Simulation summary

crystal; case; functional; remark; segregation energy from a substitutional site in bulk CoSi2 (negative if bound) [eV]
Al substituting for Si at the Σ9 (221)[1-10] symmetric tilt grain boundary in fluorite CoSi2; substitutional at the most open Si site, one solute per 1.27 nm²; r2SCAN; not checked against measurements; -0.39